Formula, Symmetry, Method, Remark, ΔH_f [eV atom⁻¹]
hexagonal iron telluride, P6₃/mmc, r2SCAN, -, 0.09
Zr3Si5C8, P3m1, SCAN, doubtful: it includes the strain energy of another functional's geometry, -0.11
tetragonal CoNi₂Ta, P4/mmm, AM05, -, -0.34
trigonal BaCa₂CuO₈Si₂, P3̄m1, r2SCAN, -, -2.87